crystal  symmetry  method  mean distance from Br to its nearest neighbour [Å]  mean distance from I to its nearest neighbour [Å]
Cs2LiSbI5Br  Pm, #6  DFT-PBE  2.601  2.989